ScZr₂NiCu₂Al₃ (Amm2, No. 38) by r²SCAN -> quadrupole coupling size (Zr) 23.0 MHz, highest NQR line (Zr) 6.51 MHz, field gradient Vzz (Ni) -2.74 ×10²¹ V/m², field gradient's asymmetry (Ni) 0.33, quadrupole coupling size (Ni) 10.7 MHz, highest NQR line (Ni) 5.45 MHz